DFT results

formula & space group & system & theory & result \\
\hline
Cr2Sn2S5 & Pc & - & r2SCAN+rVV10 & volumetric mass density 4.52 g/cm^3; energy above the convex hull of competing phases 39 meV per atom; energy of cohesion 4.09 eV/atom \\
GaAl2BN4 & P21 & - & r2SCAN & volumetric mass density 4.00 g/cm^3; energy above the convex hull of competing phases 139 meV per atom; energy of cohesion 5.61 eV/atom \\
Ba2Sr2MnFeTaWO12 & P-4 & - & r2SCAN & volumetric mass density 7.07 g/cm^3; energy above the convex hull of competing phases 23 meV per atom; energy of cohesion 6.12 eV/atom \\
HoTi2Al & P-1 & ISPIN = 1 & r2SCAN & volumetric mass density 5.87 g/cm^3; DOS at EF 1.132 per eV per atom \\
Zn4BeO5 & R-3m & - & r2SCAN & volumetric mass density 5.79 g/cm^3; energy above the convex hull of competing phases 251 meV per atom; energy of cohesion 4.04 eV/atom \\
Cr2SiOSe4 & R3m & - & r2SCAN+rVV10 & volumetric mass density 4.60 g/cm^3; energy above the convex hull of competing phases 58 meV per atom; energy of cohesion 4.38 eV/atom \\
ZrAsTe & Immm & ISPIN = 1 & r2SCAN+rVV10 & volumetric mass density 6.85 g/cm^3; energy of cohesion 4.89 eV/atom; DOS at EF 0.113 per eV per atom \\
Sr2Fe3RuSi4 & P4/nmm & - & r2SCAN & volumetric mass density 5.12 g/cm^3; energy above the convex hull of competing phases 93 meV per atom; energy of cohesion 4.62 eV/atom; DOS at EF 0.46 per eV per atom \\
MoO & R3m & - & r2SCAN & volumetric mass density 8.08 g/cm^3; energy above the convex hull of competing phases 298 meV per atom; energy of cohesion 5.52 eV/atom; DOS at EF 0.36 per eV per atom \\
SrGeO2 & Pnma & - & r2SCAN & volumetric mass density 4.49 g/cm^3; energy above the convex hull of competing phases 120 meV per atom; energy of cohesion 5.12 eV/atom \\
AgCrVO4 & P4/nmm & - & r2SCAN+U & volumetric mass density 5.40 g/cm^3; energy above the convex hull of competing phases 311 meV per atom \\
In4Si & R-3m & - & r2SCAN & volumetric mass density 6.19 g/cm^3; energy of cohesion 2.71 eV/atom; DOS at EF 0.43 per eV per atom \\